First-principles data

When Cl bound to the Ru vacancy in RuTi [Pm-3m] (4 Ti and 1 Ru around Cl, counting Ru vacancy formation relative to pure Ru, Cl supplied by HCl with loss of H2) is calculated with RPBE on rescaled r²SCAN geometries (remark: not checked against measurements), the solution energy (without zero-point energy) is 4.28 eV and the solution energy (with zero-point energy from r2SCAN) is 4.28 eV.
We ran r2SCAN on a Zn atom (bonded to 4 O; 3.61 Å from the defect) at an O vacancy holding two H (charge +2; as one H on metal and a hydroxyl; the missing O was bonded to 2 In and 2 Zn; nearest metals Zn at 1.9 Å, Zn at 1.9 Å, In at 2.6 Å, In at 2.9 Å and Zn at 3.3 Å) in amorphous In-Zn oxide (In:Zn = 1:5) (remark: not checked against measurements; a learned potential made the glass; without the cell's charged background, about 0.2 eV higher per unit of positive charge; with the core hole its sign may differ) and found that its initial-state Zn 1s binding-energy shift (relative to its element's mean in the defect-free film) is 0.23 eV and its initial-state Zn 1s binding-energy shift (relative to the same atom without the defect) is 0.04 eV.
We ran r2SCAN on an O atom (bonded to 3 Ga at 1.84 to 2.10 Å) (the higher in coupling of 2 such) in amorphous Ga2O3 (defect-free, quenched sample 7) (remark: such values missed their lab check; a learned potential made the glass) and found that its quadrupole coupling C_Q of ¹⁷O is 5.95 MHz and its field-gradient asymmetry η is 0.70.
We ran PBEsol at r²SCAN's lattice on vanadium (V, which isn't a vacancy) on Si's site next to interstitial C in 4H-SiC [P63mc] (4H polytype, charge 0, Cs symmetry, local vibrational mode: the 3rd highest of 3, mostly of atoms other than the defect's C, in a phonon gap) (remark: its lab check passed, but had no case like this) and found that its harmonic wavenumber is 654 cm-1.
When the band of the symmetric Si-C stretch of CH3 bonded to Si (one mode per cell) at the reacting site before the step Cl* + SiMe3* → SiMe3Cl (earlier: SiMe3Cl dissociates at its bond to Cl) on Ir(111) with no preadsorbed species (cell area 1.0 nm²) is calculated with PBEsol, the mean length of the stretching bonds is 1.883 Å.
When Sn on Ga's site next to W on In's site in InGaZnO4 [P2/m] (with its cations ordered, on the In site with 6 O neighbours at a mean 2.19 Å, net spin 1 μB at charge +3 and 2 μB at charge +2) is calculated with r2SCAN (remark: the same atoms are lower as another defect; the pair isn't bound at some charges; this method missed its lab check), the transition level above valence band (+3/+2) is 1.48 eV and the transition level below conduction band (+3/+2) is 0.31 eV.
When V impurity in NbAl3 [I4/mmm] (rich limits from the elemental reference phases or the onset of spontaneous vacancy formation, neglecting secondary compound phases) is calculated with RPBE on r²SCAN geometries (remark: the same calculation in r2SCAN missed its lab check; this route is in doubt), the equilibrium activation energy of diffusion by Al vacancies, from its most stable site (Nb-rich) is 2.43 eV and the equilibrium activation energy of diffusion by Al vacancies, from its most stable site (Al-rich) is 5.22 eV.
We ran rev-vdW-DF2 on HCOOH* dissociation to CHOH* + O* on CH2CHCH2/Mo(110) with 2.7 CH2CHCH2 species/nm² (surface cell area 1.12 nm²) (remark: this method missed its lab check on clean surfaces' barriers; any barrier to entering the layer is left out) and found that its energy of the transition state relative to the gas-phase reactant is -1.08 eV.
When the second transition state in the aqueous cleavage of the Si-O bond of Si(CH3)2(OH)-OH (a cluster model of a low-k organosilicate) by acid hydrolysis with H3O⁺ (3 further explicit waters, etchant at 1 mol/L, associative path; at this point: Si-O breaks and H transfer) is calculated with B3LYP-D4/C-PCM, the Si-O distance (bond to the leaving group) is 2.377 Å and the magnitude of the imaginary frequency is 105 cm-1.
When a Ga atom (bonded to 4 O; 2.32 Å from the defect) at an O vacancy (charge +2; the missing O was bonded to 1 In and 2 Ga; nearest metals In at 2.0 Å, Ga at 2.3 Å, Ga at 2.5 Å, Ga at 3.5 Å and Ga at 3.7 Å) in amorphous In-Ga-Zn oxide (In:Ga:Zn = 2:3:1) is calculated with HSE06 on r²SCAN geometries (remark: such values missed their lab check; a learned potential made the glass; includes a lasting rearrangement of the glass), the quadrupole coupling C_Q of ⁷¹Ga is 25.4 MHz.
When O_i near the interfaces of the HfO2/SiO2/Si(001) stack (0.9 Å into the amorphous HfO2 from interface 2, the first interface of SiO2 with HfO2, bonded to 1 Hf + 1 O + 1 Si at charge 0, bonded to 1 Hf + 2 Si at charge -2, Fermi level at the VBM of Si, against O2 molecules) is calculated with r2SCAN (remark: one site in one model; includes a wider rearrangement of the stack; not converged with the cell's size; not checked against measurements), the formation energy (charge 0) is 0.91 eV.
We ran r²SCAN on r²SCAN+rVV10 geometries on one H2O molecule in amorphous GeSe2 (at one cell's bottleneck, in a ring of 10 Ge and 10 Se atoms, centred 2.46 Å from the nearest atom of the undisturbed glass, closest contact H to Se 2.33 Å) (remark: not checked against measurements; a learned potential made the glass; one of the path's saddles is unconfirmed, so the barrier may be too low) and found that its barrier to permeation (highest point of the easiest path through the glass, relative to the free gas) is 0.09 eV and its barrier to diffusion (highest point of the easiest path through the glass, relative to the lowest site) is 0.56 eV.
We ran HSE06 on r²SCAN geometries on an In atom (bonded to 5 O; 3.57 Å from the defect) at interstitial H (charge -1; as a hydroxyl; nearest metals Zn at 2.6 Å, In at 2.6 Å, Ga at 2.6 Å, Zn at 2.6 Å and Ga at 2.7 Å) in amorphous multicomponent oxide with In, Ga and Zn cations in a mole ratio of 5:1:3 (remark: such values missed their lab check, which had only other elements; a learned potential made the glass; it may ionize in a larger cell; metals trap two of the electrons, and in HSE06 such forms are almost never as stable as charge +1; includes a lasting rearrangement of the glass; the sign means little, as η is near 1) and found that its quadrupole coupling C_Q of ¹¹⁵In is -236 MHz.
When a single Ti atom inserted into an amorphous SiCN:H network with 39 at.% H (defect charge +2, EF at mid-gap, mean over cells (lowest-energy site in each)) is calculated with r²SCAN+rVV10 on r²SCAN geometries (remark: not checked against measurements; the glass is a bond-switching model; the glass settled further in some cells), the solution energy (against bulk Ti) is 1.92 eV and the solution energy (against a free Ti atom) is -2.95 eV.
We ran r2SCAN on the N–Al complex (N_i–Al_Ga) in wurtzite GaN (q = +3, C3v) and found that its bond length N-N (at the defect, 72-site cell, one k-point) is 1.123 Å, its mean distance from Al to 4 N neighbours (for the defect's Al, 72-site cell, one k-point) is 1.869 Å and its net spin moment is 0 μB.
We ran DD-r²SCAN on vanadium (V, which isn't a vacancy) on Zr's site in monoclinic ZrO2 [P21/c] (net spin 1 μB at charge 0 and 2 μB at charge -1) (remark: the carrier changes its orbital on the way; the host also self-traps holes; such barriers missed their lab check, and real ones can be far lower) and found that its Marcus capture barrier (hole capture at charge -1) is 0.34 eV.
When a single Cu adatom on Pt(111) under 1.5% of biaxial tension is calculated with PBEsol (remark: the same calculation in r2SCAN+rVV10 missed its lab check on metal adatoms), the adsorption energy from the free atom (negative if bound) is -3.674 eV.
We ran HSE06 ΔSCF on r²SCAN geometries on the Sr–Hf complex (Sr_La–Hf_La) in hexagonal La2O3 [P-3m1] (charge 0, on the O site with 4 La at 2.37 to 2.45 Å, atom: Hf with 6 O at 2.08 to 2.20 Å, part of the defect) (remark: such values missed their lab check, which had only other elements; the frozen core may make Hf's shifts 10 to 20% too large) and found that its core-level Hf 4f binding-energy shift (relative to Hf on La's site at charge +1) is -0.14 eV.
We ran HSE06 on Ga_Al defect near the interface between amorphous Al2O3 and the amorphous InGaZn4O7 beneath it (distance to interface 2 = 0.0 Å, in a-InGaZn4O7, O coordination number 4) (remark: one site in one model; shallow levels aren't counted) and found that its stable charge across the gap of amorphous InGaZn4O7 is 0.00 e.
We ran HSE06 on interstitial O near the a-HfO2/a-InGa3Zn2O8 interface (a-HfO2 side, 3.1 Å from interface 1, nearest neighbors 1 Hf and 2 O (q = +2), 4 Hf (q = -2)) (remark: one site in one model; includes a wider rearrangement of the stack; the defect moves or rebonds away from this site; not converged with the cell's size; its depth differs with its charge; this method missed its lab check) and found that its transition level above valence band of amorphous InGa3Zn2O8 (0/-2) is 2.14 eV, its transition level below conduction band of amorphous InGa3Zn2O8 (0/-2) is 0.72 eV, its transition level above valence band of amorphous HfO2 (0/-2) is 1.61 eV and its transition level below conduction band of amorphous HfO2 (0/-2) is 3.94 eV.
We ran r2SCAN on a Ga atom (bonded to 5 O; to 4 O without the defect; 3.27 Å from the defect) at interstitial H (charge -1; as H on metal; nearest metals Ga at 1.6 Å, Ga at 1.6 Å, Ga at 2.5 Å, Ga at 3.1 Å and Ga at 3.3 Å) in amorphous multicomponent oxide with In, Ga and Zn cations in a mole ratio of 1:4:1 (remark: not checked against measurements; a learned potential made the glass; usually not the lowest form at this charge; includes a lasting rearrangement of the glass; without the cell's charged background, about 0.2 eV higher per unit of positive charge; with the core hole its sign may differ) and found that its initial-state Ga 1s binding-energy shift (relative to its element's mean in the defect-free film) is 0.00 eV and its initial-state Ga 1s binding-energy shift (relative to the same atom without the defect) is 0.00 eV.
When the gas-phase dissociation Pd(MeCp)(allyl) → Pd(allyl) + MeCp is calculated with PBE0-D3(BJ)//ωB97X-D3(BJ) (remark: not checked against measurements), the bond dissociation energy at 0 K is 3.04 eV.
When a Ga atom (with a share of the trapped electrons; neighbours O at 1.89, 1.90 and 1.99 Å; nearest metal Zn at 2.43 Å; 3.12 Å from the defect) at interstitial H (charge -1; as a hydroxyl; nearest metals Ga at 2.4 Å, Zn at 2.7 Å, Ga at 2.8 Å, Ga at 3.0 Å and Ga at 3.0 Å) in amorphous Ga-Zn-O with Ga:Zn = 2:1 is calculated with r2SCAN (remark: not checked against measurements; a learned potential made the glass; metals trap two of the electrons; without the cell's charged background, about 0.2 eV higher per unit of positive charge; with the core hole its sign may differ), the initial-state Ga 1s binding-energy shift (relative to its element's mean in the defect-free film) is -0.24 eV and the initial-state Ga 1s binding-energy shift (relative to the same atom without the defect) is -0.08 eV.
We ran optB88-vdW//rev-vdW-DF2 on the reaction HI* → H* + I* on Ru(0001) precovered with 1.3 PhEt per nm² (1.59 nm² cell, PhEt: ethylbenzene) (remark: the same calculation in rev-vdW-DF2 missed its lab check on clean surfaces' barriers) and found that its activation barrier from the adsorbed reactant is 0.19 eV and its reverse activation barrier from the separately adsorbed products is 2.36 eV.
We ran r2SCAN on the substitutional-interstitial Pt-H pair (Pt on the Ni site) in NiSi [Pnma] (MnP structure type, 96-site supercell model, r = 2.16 Å, zero common host neighbors, H next to 2 Ni) and found that its shortest H-Ni distance is 1.58 Å.
When the surface reaction Si3H8* → SiH3SiH2SiH2* + H* on the silicon-terminated (111) face of C54-phase TiSi2 at an initial CH3 coverage of 10.3 per nm² (surface cell area 1.36 nm²) is calculated with harmonic transition-state theory on rev-vdW-DF2 (remark: this method missed its lab check on clean surfaces' barriers; the surface itself rearranges; it may split as it lands; the layer has a lower arrangement that the search missed; the layer rearranges into a lower form than its reference; may include a further rebuilding of the surface; the barrier may be too low, as DFT didn't follow the whole path), the log10 of the forward rate constant in s⁻¹ (200 °C) is -5.8, the log10 of the forward rate constant in s⁻¹ (300 °C) is -2.7 and the log10 of the forward rate constant in s⁻¹ (400 °C) is -0.6.
When the bimolecular gas-phase exchange InF3 + GeH4 → InHF2 + GeH3F is calculated with transition-state theory with Eckart tunneling on r²SCAN-D4//ωB97X-D3(BJ) (remark: not checked against measurements), the log10 of the rate constant in cm³ molecule⁻¹ s⁻¹ (100 °C, high-pressure limit) is -13.9, the log10 of the rate constant in cm³ molecule⁻¹ s⁻¹ (200 °C, high-pressure limit) is -13.6, the log10 of the rate constant in cm³ molecule⁻¹ s⁻¹ (300 °C, high-pressure limit) is -13.4 and the log10 of the rate constant in cm³ molecule⁻¹ s⁻¹ (400 °C, high-pressure limit) is -13.2.
We ran HISS on the Al–Al complex (Al_Si–Al_Si) in diamond cubic Si (spin state with total moment 1 μB for defect charge -1 and 0 μB for defect charge -2) (remark: the pair isn't bound at some charges; such barriers missed their lab check, and real ones can be far lower) and found that its classical capture barrier from the configuration-coordinate curves (electron capture at charge -1) is 0.01 eV, its Marcus capture barrier (electron capture at charge -1) is 0.01 eV and its Marcus capture barrier (hole capture at charge -2) is 1.31 eV.
When a C atom (bonded to O and 2 C) of intact adsorbed acetylacetone (enol) on bare bixbyite In2O3(111) (coverage 0.56 per nm²) is calculated with r²SCAN ΔSCF on r²SCAN+rVV10 geometries (remark: at best metastable, as a reacted form is lower), the core-level C 1s binding energy (from the vacuum level of the adsorbate-free surface, calibrated to one measured line) is 291.07 eV.
We ran ωB97X-D3(BJ) on the transition state of the gas-phase oxidative addition Mo(EtCp)2 + CH3CH2I → Mo(C2H5)(EtCp)2I (singlet path) and found that its C-I distance (breaking bond) is 2.44 Å, its C-I Mayer bond order (breaking bond) is 0.75, its Mo-C distance (forming bond) is 2.29 Å, its Mo-C Mayer bond order (forming bond) is 0.64, its Mo-I distance (forming bond) is 4.16 Å and its Mo-I Mayer bond order (forming bond) is 0.16.
We ran r²SCAN-D4/SMD//B3LYP-D4 on the aqueous cleavage of the Si-F bond of Si(SiH3)3-F (a cluster model of silicon after a halogen's etch) by acid hydrolysis with H3O⁺ (2 further explicit waters, etchant at 1 mol/L, direct path with no adduct) (remark: this method missed its lab check; probably too high, as the hydronium must stay beside the bond) and found that its Gibbs energy barrier at 25 °C (largest rise from the reactants or any minimum reached first) is 81.8 kJ/mol and its log10 of the Eyring rate per bond in s⁻¹ (25 °C, 1 mol/L of etchant) is -1.5.
We ran r²SCAN+rVV10//rev-vdW-DF2 on the elementary step CH3O* + * → HCHO* + H* on Rh(100) (remark: not checked against measurements) and found that its reaction energy (each species adsorbed separately) is -0.49 eV.